Computed values

We ran r2SCAN with spin–orbit coupling on TaTl2RbSe4 (I-42m) and found that its SOC-induced valence-band spin splitting is 25 meV, its α (VB spin splitting) is 0.53 eV Å and its spin-splitting energy ΔE (CB) is 320 meV.

We ran r²SCAN on Li2NbVOs2Ge2 (P-4m2) and found that its energy separation ΔE to the next valence band is 0.09 eV.

We ran r²SCAN on CaIr2Zn2B (P4/mmm) and found that its atomic volume is 16 Å^3/atom.

We ran r2SCAN with spin–orbit coupling on GaRhV2 (P4/mmm) and found that its magnetic anisotropy constant K is 0.67 MJ/m³ and its MAE is 0.12 meV per magnetic atom.

We ran HSE on Au2CaF12 (P-4m2) and found that its computed band gap is 3.8 eV.

We ran r²SCAN on Pt2RhSb (Cmmm) and found that its enthalpy of formation is -0.2 eV atom⁻¹.

We ran r2SCAN+rVV10 shifted to the HSE06 gap on BaZnOTe (P3m1) and found that its refractive index at 589 nm (E ⊥ c) is 2.67 and its refractive index along the c axis at 589 nm is 2.27.

We ran r²SCAN on SrHg2O2Cl2 (P21/c) and found that its mean Sr Bader volume is 17.8 Å³, its mean Hg Bader volume is 21.2 Å³, its mean O Bader volume is 14.2 Å³ and its mean Cl Bader volume is 27.9 Å³.

We ran r²SCAN on Sn3InLa12 (P4/mmm) and found that its net magnetization is 0.2 μB/atom.

When Ga2BaGe2 (Cmcm) is calculated with r²SCAN, the real dielectric function ε1(633 nm) is 15 and the imaginary permittivity ε″ at 633 nm is 32.

When In2IrNd (Cmcm) is calculated with r²SCAN, the ωp is 3.89 eV, the vF,rms is 4.65 ×10⁵ m/s, the figure of merit ρ0λ is 16.1 ×10⁻¹⁶ Ω m², the minimum unscreened plasma frequency is 3.48 eV, the ωp,max is 4.21 eV and the ρλ along the most favorable axis is 13.5 ×10⁻¹⁶ Ω m².

When C10H12IN5O3 (P21) is calculated with r2SCAN+rVV10 shifted to the HSE06 gap, the b-axis refractive index at 589 nm is 1.61, the n (λ = 589 nm, E nearly ⊥ ab) is 1.91 and the principal refractive index at 589 nm (8° from a) is 1.99.

When InSc6Si2 (Immm) is calculated with r²SCAN, the Sc 3d orbital occupancy per atom is 1.8, the scandium 3d band centre (filled states only, Fermi level at zero) is -1.37 eV, the In 5s orbital occupancy per atom is 1.3, the indium 5s band centre (filled states only, Fermi level at zero) is -5.90 eV, the In 5p orbital occupancy per atom is 2.9 and the indium 5p band centre (filled states only, Fermi level at zero) is -2.02 eV.

When Au3PtLa2 (Pmm2) is calculated with r²SCAN, the La 5d projected DOS at the Fermi level (states/eV per La atom) is 0.91, the La 4f projected DOS at the Fermi level (states/eV per La atom) is 0.11, the Pt 5d projected DOS at the Fermi level (states/eV per Pt atom) is 0.16 and the Au 5d projected DOS at the Fermi level (states/eV per Au atom) is 0.057.

When Pd3Sr2GeSb4 (P-4m2) is calculated with r²SCAN, the computed band gap is 0.0 eV.

We ran r²SCAN on Mg2TiGa (P4/mmm) and found that its Ti 3d projected DOS at the Fermi level (states/eV per Ti atom) is 0.44, its Ga 4s projected DOS at the Fermi level (states/eV per Ga atom) is 0.007 and its Ga 4p projected DOS at the Fermi level (states/eV per Ga atom) is 0.26.

When Rb2NbF7 (C2/c) is calculated with r²SCAN, the electron effective mass mn* (density of states) is 20 m_e, the conduction-band effective DOS at 300 K is 2.2e+21 per cm³, the energy difference between the first and second conduction bands is 0.00 eV, the effective mass (holes) is 37 m_e, the hole DOS mass mdh is 27 m_e and the effective valence band density of states (300 K) is 3.5e+21 per cm³.

When Hg2CdMnO6 (P-1) is calculated with r2SCAN+U, the O 2p orbital occupancy per atom is 4.9 and the occupied O 2p band center relative to the valence band maximum is -3.36 eV.

We ran HSE on IrCaO3 (Pnma) and found that its computed smallest valence-to-conduction band separation at the same k-point is 0.39 eV.

We ran r²SCAN on TaCa5N5 (Pbcm) and found that its modulus of rigidity is 46.6 GPa, its Young's modulus (Y) is 120 GPa, its transverse contraction ratio is 0.29, its mass density is 4.20 g/cm3, its B is 93.2 GPa and its universal elastic anisotropy index is 0.52.

We ran r²SCAN on AgIrCa4 (C2/c) and found that its ρλ along the worst axis is 32.7 ×10⁻¹⁶ Ω m².

We ran r²SCAN on Zn13Mg (Fm-3c) and found that its atomic volume is 15 Å^3/atom.

When FeB-type HfB is calculated with r²SCAN, the real dielectric function ε1(633 nm) is 6.9 and the imaginary permittivity ε″ at 633 nm is 15.

When Cr2P2O7 (C2/m) is calculated with r2SCAN+U, the band gap pressure coefficient is -78.0 meV/GPa, the computed change in band gap per unit volumetric strain is 6.05 eV, the computed direct band gap deformation potential ∂Eg,dir/∂ln V is 5.53 eV, the d ln μ/d ln V of the magnetic moment μ is 0.08 and the B is 77.6 GPa.